Simulation summary

| crystal | case | method | remark | result |
|---|---|---|---|---|
| Be–Ag pair (neutral atoms, isolated) | lowest electronic state found, relative to the separate atoms | scalar-relativistic LDA | not checked against measurements | interatomic potential energy U(r) at r = 1.5 Å 1.568 eV; interatomic potential energy U(r) at r = 1.6 Å 0.193 eV; interatomic potential energy U(r) at r = 1.8 Å -1.268 eV; interatomic potential energy U(r) at r = 2 Å -1.766 eV |
| Sb–Pb pair (neutral atoms, isolated) | lowest electronic state found, relative to the separate atoms | scalar-relativistic LDA | not checked against measurements; lacks spin-orbit coupling, which matters here | interatomic potential energy U(r) at r = 1.2 Å 146.4 eV; interatomic potential energy U(r) at r = 1.3 Å 94.25 eV; interatomic potential energy U(r) at r = 1.4 Å 60.87 eV; interatomic potential energy U(r) at r = 1.5 Å 39.15 eV; interatomic potential energy U(r) at r = 1.6 Å 24.80 eV; interatomic potential energy U(r) at r = 1.8 Å 8.720 eV |
| P–Cs pair (neutral atoms, isolated) | lowest electronic state found, relative to the separate atoms | scalar-relativistic CCSD(T) | not checked against measurements | interatomic potential energy U(r) at r = 1 Å 162.9 eV; interatomic potential energy U(r) at r = 1.1 Å 113.4 eV; interatomic potential energy U(r) at r = 1.2 Å 78.47 eV; interatomic potential energy U(r) at r = 1.3 Å 53.64 eV; interatomic potential energy U(r) at r = 1.4 Å 36.21 eV; interatomic potential energy U(r) at r = 1.5 Å 24.22 eV |
| an isolated pair of neutral Be and Cu atoms | lowest electronic state found, relative to the separate atoms | scalar-relativistic CCSD(T) | not checked against measurements | interatomic potential energy U(r) at r = 0.35 Å 655.0 eV; interatomic potential energy U(r) at r = 0.4 Å 468.7 eV; interatomic potential energy U(r) at r = 0.45 Å 345.3 eV; interatomic potential energy U(r) at r = 0.5 Å 258.0 eV; interatomic potential energy U(r) at r = 0.6 Å 145.4 eV; interatomic potential energy U(r) at r = 0.7 Å 82.76 eV |
| Mn–Kr pair (neutral atoms, isolated) | lowest electronic state found, relative to the separate atoms | scalar-relativistic ωB97M-V | not checked against measurements | interatomic potential energy U(r) at r = 2 Å 3.155 eV; interatomic potential energy U(r) at r = 2.2 Å 1.820 eV; interatomic potential energy U(r) at r = 2.4 Å 1.118 eV; interatomic potential energy U(r) at r = 2.6 Å 0.702 eV; interatomic potential energy U(r) at r = 2.8 Å 0.434 eV; interatomic potential energy U(r) at r = 3 Å 0.257 eV |
| Ar–Cu pair (neutral atoms, isolated) | lowest electronic state found, relative to the separate atoms | scalar-relativistic ωB97M-V | not checked against measurements | interatomic potential energy U(r) at r = 0.5 Å 1005.9 eV; interatomic potential energy U(r) at r = 0.6 Å 544.8 eV; interatomic potential energy U(r) at r = 0.7 Å 300.7 eV; interatomic potential energy U(r) at r = 0.8 Å 176.2 eV; interatomic potential energy U(r) at r = 0.9 Å 109.2 eV; interatomic potential energy U(r) at r = 1 Å 70.21 eV |
| Co–Mo pair (neutral atoms, isolated) | lowest electronic state found, relative to the separate atoms | scalar-relativistic CCSD(T) | not checked against measurements | interatomic potential energy U(r) at r = 1.3 Å 19.52 eV; interatomic potential energy U(r) at r = 1.4 Å 10.66 eV; interatomic potential energy U(r) at r = 1.5 Å 5.652 eV; interatomic potential energy U(r) at r = 1.6 Å 2.695 eV |
| an isolated pair of neutral Co and Ba atoms | lowest electronic state found, relative to the separate atoms | scalar-relativistic CCSD(T) | not checked against measurements | interatomic potential energy U(r) at r = 1 Å 147.3 eV; interatomic potential energy U(r) at r = 1.1 Å 89.47 eV; interatomic potential energy U(r) at r = 1.2 Å 54.89 eV; interatomic potential energy U(r) at r = 1.3 Å 33.65 eV; interatomic potential energy U(r) at r = 1.4 Å 20.31 eV; interatomic potential energy U(r) at r = 1.5 Å 11.89 eV |